Computed values

compound & space group & case & functional & result \\
\hline
NbW3S8 & P-6m2 & +2% [0001] uniaxial strain & PBE+D3(BJ) & D(E) averaged from about 0.4 eV below to about 0.4 eV above EF 0.190 states/eV per atom; elastic strain energy 1.146 meV atom⁻¹; uniaxial stress (+ tensile, − compressive) 1.170 GPa \\
W6C5 & C2/m & - & PBEsol & D(E) averaged from about 0.4 eV below to about 0.4 eV above EF 0.341 states/eV per atom \\